Formula  Symmetry  Case  Method  Result
K4Pt2Te3Se  Cm  -0.8% biaxial strain in the (100) plane  r2SCAN  longest Pt–X distance (X = first-shell neighbor) 2.651 angstrom; perpendicular strain ε⊥ along the (100) normal 0.600 %
Ru3Pt2Ag  Cm  +1% biaxial strain in the (001) plane  r2SCAN  longest Pt–X distance (X = first-shell neighbor) 2.871 angstrom; perpendicular strain ε⊥ along the (001) normal -0.720 %
Pt2Ni3B2  No. 12  at 4.5 GPa  r2SCAN  longest Pt–X distance (X = first-shell neighbor) 2.215 angstrom; volume change -1.749 %
C10H14O4Pt  No. 2  at 4 GPa  r2SCAN+D3(BJ)  longest Pt–X distance (X = first-shell neighbor) 1.978 angstrom; volume change -15.57 %
Fe2CoPt2Ni3  No. 47  -2.25% uniaxial strain along [100]  PBEsol  longest Pt–X distance (X = first-shell neighbor) 2.605 angstrom; mean strain normal to the load axis 0.831 %
V3PtB4  No. 47  -1.5% biaxial strain in the (001) plane  r2SCAN  longest Pt–X distance (X = first-shell neighbor) 2.332 angstrom; perpendicular strain ε⊥ along the (001) normal 1.579 %
Pt2SnGeSe2  No. 4  -4.5% biaxial strain in the (001) plane  HSE06  longest Pt–X distance (X = first-shell neighbor) 2.668 angstrom; perpendicular strain ε⊥ along the (001) normal 3.063 %
TiWPt2Al4  No. 25  -  r2SCAN  longest Pt–X distance (X = first-shell neighbor) 2.857 angstrom